Simulation summary

Compound  Symmetry  System  Method  Result
Ba2FFeO3(102) slab  No. 129  top layer a half-occupied layer of O, then Fe, a half-occupied layer of Ba, O, a half-occupied layer of O and F, from the bulk band edges  r2SCAN+U  ionisation energy 3.88 eV
Sr3AlP3  Cmce  Sm on Sr's site, site 8f at 0 0.17 0.15, in the growth that favours it most  r2SCAN+rVV10 with HSE06 band edges  defect formation energy at mid-gap 0.40 eV
NiPd2Zn3(103) slab  No. 123  top layer NiPd2Zn3, then NiPd2Zn3  r²SCAN  half the trace of the surface stress tensor (tensile positive) 2.4 N/m
As2Rb2Si(010) slab  No. 72  top layer Rb, then As  r2SCAN+rVV10  γ_surf 0.25 J/m2